Computed values

## HF₂⁻-induced splitting of Ga(OH)₂(H₂O)-OGa(OH)₂(H₂O) (Ga₂O₃ model cluster) at its Ga–O bond under aqueous conditions, 3 additional explicit H₂O, etchant at 1 mol L⁻¹, path starting with binding of the new group at the metal center
ωB97M-V/SMD//B3LYP-D4 results
remark: this method missed its lab check; includes the metal's uptake of water; the metal may hold too few waters; forms with a further bridge, which can be much lower, were left out
Eel(product complex) − Eel(separated reactants): -112.5 kJ mol⁻¹

## Si-Ge oxidation reaction of Si(OH)₃-GeH₃ (a molecular model of SiGe) with aqueous peroxyacetic acid, multistep oxidation in 1 M etchant with 3 extra explicit solvent waters
ωB97M-V/SMD//B3LYP-D4 results
remark: this method missed its lab check
Eel(product complex) − Eel(separated reactants): -536.1 kJ mol⁻¹

## aqueous cleavage of the Si-O bond of Si(OH)2-O in the ring Si(OH)2O(SiH2O)4 (a cluster model of SiO2) by water (helped by H3PO4), plus 3 explicit H2O, etchant conc. 1 M, proceeding associatively
ωB97M-V/SMD//B3LYP-D4 results
remark: this method missed its lab check
Eel(product complex) − Eel(separated reactants): -36.8 kJ mol⁻¹

## water-induced Ge–Si bond scission in aqueous Ge(OH)₃-SiH₃ (a molecular model of SiGe), associative mechanism, in pure water, 3 extra water molecules treated explicitly
ωB97M-V/SMD//B3LYP-D4 results
remark: this method missed its lab check
Eel(product complex) − Eel(separated reactants): -44.9 kJ mol⁻¹

## reaction of HCl with In(OH)₂(H₂O)–PH₂ (model compound for InP) that cleaves the In–P linkage in aqueous solution, extra explicit H2O: 3, etchant: 1 mol/L, preassociated, pathway: metal binds incoming ligand first
ωB97M-V/SMD//B3LYP-D4 results
remark: this method missed its lab check; includes the metal's uptake of water; the metal may hold too few waters
Eel(product complex) − Eel(separated reactants): -96.2 kJ mol⁻¹

## the aqueous cleavage of the Ge-Ge bond of Ge(GeH3)2(OH)-GeH3 (a cluster model of germanium) by OH⁻, 3 further explicit waters, etchant at 1 mol/L, associative path
ωB97M-V/SMD//B3LYP-D4 results
remark: this method missed its lab check
Eel(product complex) − Eel(separated reactants): -41.1 kJ mol⁻¹

## reaction of HF with Si(GeH₃)F₂–GeH₃ (model compound for SiGe) that cleaves the Si–Ge linkage in aqueous solution, plus 3 explicit H2O, etchant conc. 1 M, proceeding associatively
ωB97M-V/SMD//B3LYP-D4 results
remark: this method missed its lab check
Eel(product complex) − Eel(separated reactants): -133.7 kJ mol⁻¹

## acetic acid-induced Si–O scission in Si(OH)₂F-OSi(OH)₃ (a cluster mimicking SiO₂) in aqueous medium, plus 3 explicit H2O, etchant conc. 1 M, proceeding associatively
ωB97M-V/SMD//B3LYP-D4 results
remark: this method missed its lab check
Eel(product complex) − Eel(separated reactants): -28.2 kJ mol⁻¹